Calculated properties

[PBEsol] YTiGe in #129: near-Fermi-level density of states (DOS, window half-width ≈ 0.4 eV) = 1.049 states/eV per atom
[revPBE] PbCdS₂ in #31: computed maximum bandgap in the neighbourhood of the Fermi energy = 1.178 eV, computed energy of the lowest unoccupied state relative to the highest occupied state = 1.178 eV
[PET-OMAD-S+D3(BJ) (machine-learned potential)] Bi₂S₃ (bismuth(III) sulfide) in #166, nanosheet, 2L: energy of cleavage = 0.57 J m⁻²
[PBE] CsKBr₂ in #166, (112̄0) slab, t_film = 5.0 Å: mean nearest-neighbour distance = 3.244 Å, slab thickness d between the centres of the outermost atoms = 2.649 Å, minimum interatomic distance = 3.165 Å